First-principles data

Calculations on the aqueous half-reaction [Mn(OH)(H2O)5]²⁺ + H⁺ + e⁻ ⇌ [Mn(H2O)6]²⁺ with LC-ωPBE-D3(BJ)/SMD//B3LYP-D4 with no outer waters (remark: the same calculation in ωB97M-V/SMD missed its lab check; the method's mean absolute error on like measurements is 0.44 V) yield a standard-state reduction potential referenced to SHE of 1.76 V.
Calculations on the aqueous half-reaction [Co(C2H7NO)(H2O)4]³⁺ + e⁻ ⇌ [Co(C2H7NO)(H2O)4]²⁺ (ligand, in any protonation state: ethanolamine) with ωB97M-V/SMD//B3LYP-D4 with 12 explicit outer waters (remark: the method's mean absolute error on like measurements is 0.19 V) yield a standard-state reduction potential referenced to SHE of 1.43 V.
Calculations on the aqueous half-reaction [MoO(OH)2(H2O)3]⁺ + e⁻ ⇌ [Mo(OH)4(H2O)2] with r²SCAN-D4/SMD//B3LYP-D4 with no outer waters and a literature proton hydration energy (remark: the same calculation in ωB97M-V/SMD missed its lab check; the method's mean absolute error on like measurements is 0.26 V) yield a standard-state reduction potential referenced to SHE of -0.62 V.
Calculations on the aqueous half-reaction [VO(OH)(H2O)4]²⁺ + H⁺ + e⁻ ⇌ [VO(H2O)5]²⁺ with PBE0-D3(BJ)/SMD//B3LYP-D4 with 12 explicit outer waters (remark: the method's mean absolute error on like measurements is 0.19 V; a structure keeps a stray imaginary mode) yield a standard-state reduction potential referenced to SHE of 1.34 V.
Calculations on the aqueous half-reaction [Cu(C6H4NO2)(H2O)4]⁺ + e⁻ ⇌ [Cu(C6H4NO2)(H2O)] + 3 H2O (ligand, in any protonation state: picolinate) with ωB97M-V/SMD//B3LYP-D4 with no outer waters and a literature proton hydration energy (remark: this method missed its lab check; the method's mean absolute error on like measurements is 0.49 V; a structure keeps a stray imaginary mode) yield a standard-state reduction potential referenced to SHE of 0.41 V.
With r²SCAN-D4/SMD//B3LYP-D4 with 12 explicit outer waters, we obtain for the aqueous half-reaction [Fe(OH)3(H2O)3] + e⁻ ⇌ [Fe(OH)3(H2O)]⁻ + 2 H2O (remark: the method's mean absolute error on like measurements is 0.30 V) a standard-state reduction potential referenced to SHE of -0.62 V.
With PBE0-D3(BJ)/SMD//B3LYP-D4 with 12 explicit outer waters, we obtain for [Ti(OH)3(H2O)3]⁺ + H⁺ + e⁻ = [Ti(OH)2(H2O)4]⁺ (aqueous) (remark: the method's mean absolute error on like measurements is 0.19 V) a standard-state reduction potential referenced to SHE of -0.06 V.
Calculations on the aqueous half-reaction [Cr(H2O)6]³⁺ + e⁻ ⇌ [Cr(H2O)6]²⁺ with ωB97M-V/SMD//B3LYP-D4 with 12 explicit outer waters (remark: the method's mean absolute error on like measurements is 0.19 V) yield a standard-state reduction potential referenced to SHE of -0.38 V.
With r²SCAN-D4/SMD//B3LYP-D4 with 12 explicit outer waters, we obtain for the aqueous half-reaction [Cu(C5H5N)(H2O)4]²⁺ + e⁻ ⇌ [Cu(C5H5N)(H2O)2]⁺ + 2 H2O (ligand, in any protonation state: pyridine) (remark: the method's mean absolute error on like measurements is 0.30 V) a standard-state reduction potential referenced to SHE of 0.04 V.
With ωB97M-V/SMD//B3LYP-D4 with 12 explicit outer waters, we obtain for the aqueous half-reaction [MnCl4(H2O)2]⁻ + e⁻ ⇌ [MnCl4]²⁻ + 2 H2O (remark: the method's mean absolute error on like measurements is 0.19 V) a standard-state reduction potential referenced to SHE of 1.40 V.
With r²SCAN-D4/SMD//B3LYP-D4 with no outer waters, we obtain for the aqueous half-reaction [MoO3F(H2O)]⁻ + H⁺ + e⁻ ⇌ [MoOF(OH)3]⁻ (remark: the same calculation in ωB97M-V/SMD missed its lab check; the method's mean absolute error on like measurements is 0.26 V) a standard-state reduction potential referenced to SHE of -0.23 V.
Calculations on the aqueous half-reaction [Ti(OH)4(H2O)2] + e⁻ ⇌ [Ti(OH)4(H2O)2]⁻ with r²SCAN-D4/SMD//B3LYP-D4 with 12 explicit outer waters (remark: the method's mean absolute error on like measurements is 0.30 V) yield a standard-state reduction potential referenced to SHE of -1.21 V.